Calculated properties

## Ca1 Cu4 Mg2, (100)-oriented film, approximately 8 Å thick, indexed in the ordered unit cell, with Au on the outermost Cu sites
DFT (PBEsol) results
work function φ: 4.24 eV

## ZrAuCu [P-6m2], (11-20) surface, 11.2 Å film
HSE06 hybrid DFT results
work function φ: 4.21 eV

## In2 Mg1 Rh3 [P-3m1], (11-20) surface, thickness t = 8.9 Å
DFT (PBEsol) results
work function φ: 4.49 eV

## Ir2 Sn3 [C2/c], (010) surface, thickness t = 6.0 Å
r2SCAN meta-GGA results
work function φ: 4.52 eV